- FeCo4Ni(11-20) surface (space group P3m1, trigonal), d_slab = 3.7 Å: HSE12 (remark: doubtful: the cells may differ in a second way, such as a distortion that only some of them made, so their differences needn't come from the stated change) N(E) within ~0.2 eV of EF 0.141 states/eV per atom, spin polarisation in the vicinity of the Fermi level 41.56 %
- Ni7Al3 (space group C2/m), (010) surface, 3.6 Å film: PBEsol N(E) within ~0.2 eV of EF 1.071 states/eV per atom
- Y8RuCu2, (110) thin film, about 10 Å thick, orientation given in the ordered crystal's axes, with lutetium in place of the outermost yttrium: r2SCAN N(E) within ~0.2 eV of EF 0.829 states/eV per atom, spin polarisation in the vicinity of the Fermi level -3.52 %, largest atomic spin magnetic moment 0.244 Bohr magnetons
- RuNi4 (space group I4/m, tetragonal): HSE06 N(E) within ~0.2 eV of EF 0.537 states/eV per atom
- Ti5Si(100) surface (space group Cmmm, orthorhombic), d_slab = 3.9 Å: PBEsol N(E) within ~0.2 eV of EF 1.458 states/eV per atom
- AuAg(001) surface (space group Pmma, orthorhombic), d_slab = 5.0 Å: r2SCAN+rVV10+SOC N(E) within ~0.2 eV of EF 0.244 states/eV per atom
- Sr6RhGa2 (space group P-62m, hexagonal): r2SCAN N(E) within ~0.2 eV of EF 0.572 states/eV per atom
- MnPtGe(11-20) surface (space group P-6m2, hexagonal), d_slab = 8.5 Å: MS-B86bl N(E) within ~0.2 eV of EF 0.562 states/eV per atom, spin polarisation in the vicinity of the Fermi level -14.91 %, largest atomic spin magnetic moment 3.938 Bohr magnetons
- Sr3In4Al2(010) surface (space group C2/m, monoclinic), d_slab = 7.3 Å: vdW-DF N(E) within ~0.2 eV of EF 0.711 states/eV per atom
- AgCu5(110) surface (space group Amm2, orthorhombic), d_slab = 6.7 Å: AM05 N(E) within ~0.2 eV of EF 0.306 states/eV per atom
- VMo4Si3(101) surface (space group I4/mcm, tetragonal), d_slab = 4.3 Å: r2SCAN N(E) within ~0.2 eV of EF 0.597 states/eV per atom
- Ti2CoZn(110) surface (space group P4/mmm, tetragonal), d_slab = 4.2 Å: HSE06 N(E) within ~0.2 eV of EF 0.663 states/eV per atom
- PdNi2Si4 (space group R-3m, rhombohedral): r2SCAN N(E) within ~0.2 eV of EF 0.252 states/eV per atom
- Y3Rh2Au3, (10-10) film, about 12 Å thick (on the ordered crystal's own axes), with Ru for the outermost Rh: r2SCAN N(E) within ~0.2 eV of EF 0.422 states/eV per atom
- Ti4Co (space group I4/m), (100) surface, 10.5 Å film: PBEsol N(E) within ~0.2 eV of EF 1.278 states/eV per atom
- ZrTiTe4 (space group C2/m), sheet, 1 layer: rev-vdW-DF2 (remark: doubtful) N(E) within ~0.2 eV of EF 0.374 states/eV per atom
- La2PdAl6 (space group P-3m1): PBEsol N(E) within ~0.2 eV of EF 0.601 states/eV per atom, Voigt–Reuss–Hill shear modulus 38.06 GPa, VRH Young's modulus 98.46 GPa, c11 126.1 GPa, c12 45.83 GPa, c13 64.52 GPa
- Zr2InAl (space group Pmmm, orthorhombic): HSE03 N(E) within ~0.2 eV of EF 0.527 states/eV per atom, mean Fermi speed 5.547 10⁵ m/s
- NbCoAl(010) surface (space group Pnma, orthorhombic), d_slab = 7.7 Å: r2SCAN N(E) within ~0.2 eV of EF 0.674 states/eV per atom
- HfNiAuAl (space group P-3m1): r2SCAN+rVV10 N(E) within ~0.2 eV of EF 0.431 states/eV per atom
- WTi2VC4, (11-20) thin film, approximately 8 Å thick, with Nb on the outermost Ti sites: SOGGA N(E) within ~0.2 eV of EF 0.503 states/eV per atom
- V4Ru4Ni5(100) surface (space group I4/m, tetragonal), d_slab = 4.6 Å: PBEsol N(E) within ~0.2 eV of EF 1.024 states/eV per atom
- Ba2AuSe (space group Pmmn, orthorhombic): SOGGA N(E) within ~0.2 eV of EF 0.508 states/eV per atom
- Sr2Au2Bi (space group Cmmm, orthorhombic): mTASK N(E) within ~0.2 eV of EF 0.234 states/eV per atom
- Nb2W4Mo3(0001) surface (space group P-3m1, trigonal), d_slab = 8.2 Å: LDA N(E) within ~0.2 eV of EF 0.879 states/eV per atom
- YScGa (space group P4/nmm, tetragonal): r2SCAN+D3(BJ)+SOC N(E) within ~0.2 eV of EF 1.144 states/eV per atom
- MgZrPtPd(110) surface (space group F-43m, cubic), d_slab = 11.4 Å: rMS-RPBEl (remark: doubtful) N(E) within ~0.2 eV of EF 0.614 states/eV per atom
- Fe3Sn (space group Pm-3m), (111) surface, 6.5 Å film: LDA N(E) within ~0.2 eV of EF 0.740 states/eV per atom, spin polarisation in the vicinity of the Fermi level -47.02 %, largest atomic spin magnetic moment 2.284 Bohr magnetons
- Nb2CSe2 (space group P-3m1, trigonal), 2D sheet, 1 layer thick: r2SCAN N(E) within ~0.2 eV of EF 0.184 states/eV per atom
- Sc4Pt2AgZn (space group R-3m, rhombohedral): optPBE-vdW N(E) within ~0.2 eV of EF 0.681 states/eV per atom
- Cu2AsSe2S(010) surface (space group Cmc21, orthorhombic), d_slab = 11.0 Å: r2SCAN+rVV10 N(E) within ~0.2 eV of EF 0.552 states/eV per atom
- RuRh3Co2 (space group P3m1, trigonal): PBEsol N(E) within ~0.2 eV of EF 1.234 states/eV per atom, spin polarisation in the vicinity of the Fermi level -3.18 %, Voigt–Reuss–Hill shear modulus 127.4 GPa, VRH Young's modulus 331.2 GPa, c11 485.4 GPa, c12 176.4 GPa